DFT results

formula	system	functional	remark	segregation energy from its most stable site in bulk W (negative if bound) (most stable site) [eV]
O at the Σ5 (210)[001] symmetric tilt grain boundary in bcc W	1.11 solute atoms per nm²	DFT (r2SCAN)	this method missed its lab check	-3.41